formula & space group & case & theory & remark & result \\
\hline
alpha-quartz SiO2 & P3221 & C on O's site, in its lowest form at each charge & DD-r2SCAN & the supercell may bias an open shell's anisotropy; not checked against measurements & lowest principal value of the force dipole tensor at defect charge q = 0 (positive when it dilates the crystal) -0.4 eV; intermediate principal elastic dipole component, charge 0 (sign convention: positive = expansive) 1.1 eV; largest principal value of the elastic dipole tensor in charge state 0 (positive for lattice expansion) 7.3 eV \\
pair of neutral Ar and Sn atoms in vacuum & - & lowest electronic state found, head-on collision, by centre-of-mass energy & scalar-relativistic MP2 & not checked against measurements & closest-approach distance at 1 eV 2.335 Å; closest-approach distance at 3 eV 2.051 Å; closest-approach distance at 10 eV 1.728 Å; closest-approach distance at 30 eV 1.435 Å; closest-approach distance at 100 eV 1.109 Å; closest-approach distance at 300 eV 0.833 Å \\